Computed values

Nb3B2 in P4/mbm, holes by r2SCAN + spin-orbit coupling (remark: The undoped crystal's own electrons and holes change the coefficient by 10 μV/K or more up to 10²¹ per cm³ at 300 K, up to 10²¹ at 600 K and up to 10²¹ at 900 K, and the second set's often at heavier doping and lower temperature too. Those values hang on the overlap, and on giving electrons and holes the same relaxation time. r2SCAN can close a real gap) -> thermopower at 600 K for a doping level of 1e+18 cm⁻³ 8 μV/K, thermopower at 600 K for a doping level of 1e+19 cm⁻³ 8 μV/K, thermopower at 600 K for a doping level of 1e+20 cm⁻³ 8 μV/K, thermopower at 600 K for a doping level of 1e+21 cm⁻³ 7 μV/K
Ba2S3 in I41md, holes in the valence band by r2SCAN + spin-orbit coupling -> thermopower at 600 K for a doping level of 1e+18 cm⁻³ 697 μV/K, thermopower at 600 K for a doping level of 1e+19 cm⁻³ 498 μV/K, thermopower at 600 K for a doping level of 1e+20 cm⁻³ 300 μV/K, thermopower at 600 K for a doping level of 1e+21 cm⁻³ 106 μV/K
BaAlH5 in Pna21, electrons in the conduction band by HSE06 + spin-orbit coupling -> thermopower at 600 K for a doping level of 1e+18 cm⁻³ -719 μV/K, thermopower at 600 K for a doping level of 1e+19 cm⁻³ -521 μV/K, thermopower at 600 K for a doping level of 1e+20 cm⁻³ -325 μV/K, thermopower at 600 K for a doping level of 1e+21 cm⁻³ -142 μV/K
antiperovskite Y3InC, electrons in the conduction band by r2SCAN + spin-orbit coupling (remark: The undoped crystal's own electrons and holes change the coefficient by 10 μV/K or more up to 10²⁰ per cm³ at 300 K, up to 10²⁰ at 600 K and up to 10²¹ at 900 K, and the second set's often at heavier doping and lower temperature too. Those values hang on the overlap, and on giving electrons and holes the same relaxation time. r2SCAN can close a real gap. HSE06 gives these bands no gap) -> thermopower at 600 K for a doping level of 1e+18 cm⁻³ -31 μV/K, thermopower at 600 K for a doping level of 1e+19 cm⁻³ -34 μV/K, thermopower at 600 K for a doping level of 1e+20 cm⁻³ -57 μV/K, thermopower at 600 K for a doping level of 1e+21 cm⁻³ -68 μV/K
ZnIn3AsTe4 in P1, electrons in the conduction band by r2SCAN + spin-orbit coupling -> thermopower at 600 K for a doping level of 1e+18 cm⁻³ -305 μV/K, thermopower at 600 K for a doping level of 1e+19 cm⁻³ -145 μV/K, thermopower at 600 K for a doping level of 1e+20 cm⁻³ -110 μV/K
Al2AsP in P-4m2, holes by HSE06 + spin-orbit coupling -> thermopower at 600 K for a doping level of 1e+18 cm⁻³ 636 μV/K, thermopower at 600 K for a doping level of 1e+19 cm⁻³ 440 μV/K, thermopower at 600 K for a doping level of 1e+20 cm⁻³ 252 μV/K, thermopower at 600 K for a doping level of 1e+21 cm⁻³ 106 μV/K
PbZrO3 in Amm2, electrons in the conduction band by r2SCAN + spin-orbit coupling -> thermopower at 600 K for a doping level of 1e+18 cm⁻³ -532 μV/K, thermopower at 600 K for a doping level of 1e+19 cm⁻³ -335 μV/K, thermopower at 600 K for a doping level of 1e+20 cm⁻³ -153 μV/K, thermopower at 600 K for a doping level of 1e+21 cm⁻³ -47 μV/K
Cs2GeSe4 in C2/m, holes in the valence band by r2SCAN + spin-orbit coupling -> thermopower at 600 K for a doping level of 1e+18 cm⁻³ 632 μV/K, thermopower at 600 K for a doping level of 1e+19 cm⁻³ 434 μV/K, thermopower at 600 K for a doping level of 1e+20 cm⁻³ 238 μV/K, thermopower at 600 K for a doping level of 1e+21 cm⁻³ 54 μV/K
OsSi2 in C2/m, holes in the valence band by r2SCAN + spin-orbit coupling (remark: The undoped crystal's own electrons and holes change the coefficient by 10 μV/K or more up to 10²⁰ per cm³ at 300 K, up to 10²⁰ at 600 K and up to 10²¹ at 900 K, and the second set's often at heavier doping and lower temperature too. Those values hang on the overlap, and on giving electrons and holes the same relaxation time. HSE06 gives these bands a gap of 0.24 eV) -> thermopower at 600 K for a doping level of 1e+18 cm⁻³ 42 μV/K, thermopower at 600 K for a doping level of 1e+19 cm⁻³ 44 μV/K, thermopower at 600 K for a doping level of 1e+20 cm⁻³ 57 μV/K, thermopower at 600 K for a doping level of 1e+21 cm⁻³ 69 μV/K
CdZn3Se4 in P-43m, holes in the valence band by HSE06 + spin-orbit coupling -> thermopower at 600 K for a doping level of 1e+18 cm⁻³ 609 μV/K, thermopower at 600 K for a doping level of 1e+19 cm⁻³ 412 μV/K, thermopower at 600 K for a doping level of 1e+20 cm⁻³ 223 μV/K, thermopower at 600 K for a doping level of 1e+21 cm⁻³ 89 μV/K
La3BiTe3 in R-3, electrons by HSE06 + spin-orbit coupling -> thermopower at 600 K for a doping level of 1e+18 cm⁻³ -387 μV/K, thermopower at 600 K for a doping level of 1e+19 cm⁻³ -346 μV/K, thermopower at 600 K for a doping level of 1e+20 cm⁻³ -172 μV/K, thermopower at 600 K for a doping level of 1e+21 cm⁻³ -61 μV/K
Ba2Ti4O9F2 in C2/m, electrons by r2SCAN + spin-orbit coupling -> thermopower at 600 K for a doping level of 1e+18 cm⁻³ -733 μV/K, thermopower at 600 K for a doping level of 1e+19 cm⁻³ -534 μV/K, thermopower at 600 K for a doping level of 1e+20 cm⁻³ -335 μV/K, thermopower at 600 K for a doping level of 1e+21 cm⁻³ -132 μV/K